{"formula": "Pt3Ca4", "sg": "R-3m", "xc": "r2SCAN+SOC", "density of states within about 0.4 eV of the Fermi energy [states/eV per atom]": 0.342}
{"formula": "Ti2Se3", "sg": "P-31c", "xc": "PBEsol", "density of states within about 0.4 eV of the Fermi energy [states/eV per atom]": 0.644}
{"formula": "Rh2SrB2", "sg": "Fddd", "xc": "HSE06", "density of states within about 0.4 eV of the Fermi energy [states/eV per atom]": 0.141}
{"formula": "PdSr3P4", "sg": "Immm", "case": "sodium-on-strontium substitution (8-fold site), 1 out of 12", "xc": "optB88-vdW", "density of states within about 0.4 eV of the Fermi energy [states/eV per atom]": 0.311}
{"formula": "Fe2NiAl3", "sg": "P4/mmm", "case": "Ga substituting for Al (next to 6 Al, 4 Fe and 4 Ni), 1 in 12", "xc": "PBEsol", "density of states within about 0.4 eV of the Fermi energy [states/eV per atom]": 0.800, "electron spin polarization in an energy window around EF [%]": -36.61, "total spin moment ms of the cell [μ_B]": 3.451, "maximum local spin moment [μ_B]": 0.475}
{"formula": "Ga2ZnAuSc4", "sg": "R-3m", "case": "neutral scandium on the gold site, supercell of 32 atoms", "xc": "LDA", "density of states within about 0.4 eV of the Fermi energy [states/eV per atom]": 0.917}
{"formula": "GeSi11C2", "sg": "Cm", "case": "neutral vacancy on the silicon sublattice (site 11 of 11), supercell of 28 atoms", "xc": "r2SCAN+SOC", "density of states within about 0.4 eV of the Fermi energy [states/eV per atom]": 0.134}
{"formula": "VW3S7Te", "sg": "P1", "case": "tantalum-on-tungsten substitution (next to 6 S), 1 out of 6", "xc": "BEEF-vdW", "density of states within about 0.4 eV of the Fermi energy [states/eV per atom]": 0.472}
{"formula": "CoCu", "sg": "Pmma", "xc": "r2SCAN", "density of states within about 0.4 eV of the Fermi energy [states/eV per atom]": 0.683, "electron spin polarization in an energy window around EF [%]": -58.12, "maximum local spin moment [μ_B]": 1.931}
{"formula": "L12 PdCu3", "sg": "Pm-3m", "case": "Sn substituting for Pd, 1 in 8", "xc": "r2SCAN", "density of states within about 0.4 eV of the Fermi energy [states/eV per atom]": 0.274}
{"formula": "AlY3N", "sg": "Cmcm", "case": "neutral vacancy on the yttrium sublattice (14-fold site), supercell of 30 atoms", "xc": "HSE12+SOC", "density of states within about 0.4 eV of the Fermi energy [states/eV per atom]": 0.456}
{"formula": "Al3NiPt2Hf3", "sg": "P31m", "case": "neutral vacancy on the platinum sublattice, supercell of 27 atoms", "xc": "HSE06", "density of states within about 0.4 eV of the Fermi energy [states/eV per atom]": 0.242}
{"formula": "ZnAu2Ni", "sg": "P4/mmm", "xc": "mBEEF", "remark": "doubtful", "density of states within about 0.4 eV of the Fermi energy [states/eV per atom]": 0.446}
{"formula": "Sn2CuCo", "sg": "P-6m2", "case": "neutral vacancy on the tin sublattice (next to 6 Co), supercell of 32 atoms", "xc": "LDA", "density of states within about 0.4 eV of the Fermi energy [states/eV per atom]": 0.786}
{"formula": "Au2Ca2AsSb", "sg": "P3m1", "case": "neutral gold on the arsenic site, supercell of 24 atoms", "xc": "PBEsol", "density of states within about 0.4 eV of the Fermi energy [states/eV per atom]": 0.176}
{"formula": "CaAg2GeSi", "sg": "I4mm", "case": "neutral Si-on-Ge antisite, 25-atom cell", "xc": "r2SCAN+SOC", "density of states within about 0.4 eV of the Fermi energy [states/eV per atom]": 0.297}
{"formula": "Y3PdZn3Ge2", "sg": "P31m", "xc": "LDA", "density of states within about 0.4 eV of the Fermi energy [states/eV per atom]": 0.409}
{"formula": "Ti2IrPdCu2Al2", "sg": "P-4m2", "case": "Li substituting for Pd, 1 in 4", "xc": "r2SCAN+rVV10", "density of states within about 0.4 eV of the Fermi energy [states/eV per atom]": 0.512}
{"formula": "1T-platinum(IV) selenide", "sg": "P-3m1", "xc": "rev-vdW-DF2", "density of states within about 0.4 eV of the Fermi energy [states/eV per atom]": 0.305}
{"formula": "Co5Mo", "sg": "R-3c", "case": "neutral vacancy on the molybdenum sublattice, supercell of 36 atoms", "xc": "PBEsol", "density of states within about 0.4 eV of the Fermi energy [states/eV per atom]": 1.291, "electron spin polarization in an energy window around EF [%]": -29.86, "total spin moment ms of the cell [μ_B]": 33.08, "maximum local spin moment [μ_B]": 1.468}
{"formula": "MoWTi2C3", "sg": "P1", "case": "tantalum-on-molybdenum substitution, 1 out of 4", "xc": "r2SCAN+SOC", "density of states within about 0.4 eV of the Fermi energy [states/eV per atom]": 0.350}
{"formula": "AgAuMg2", "sg": "Fm-3m", "case": "cadmium-on-gold substitution, 1 out of 16", "xc": "r2SCAN", "density of states within about 0.4 eV of the Fermi energy [states/eV per atom]": 0.270}
{"formula": "Ni9Hf2Mg", "sg": "P4/mmm", "case": "zirconium-on-hafnium substitution, 1 out of 8", "xc": "PBEsol", "density of states within about 0.4 eV of the Fermi energy [states/eV per atom]": 0.870, "electron spin polarization in an energy window around EF [%]": -19.86, "total spin moment ms of the cell [μ_B]": 4.09, "maximum local spin moment [μ_B]": 0.352}
{"formula": "Al4Pt2WTi", "sg": "Pmm2", "case": "lead-on-aluminum substitution (site 2 of 4), 1 out of 16", "xc": "HSE06", "density of states within about 0.4 eV of the Fermi energy [states/eV per atom]": 0.365}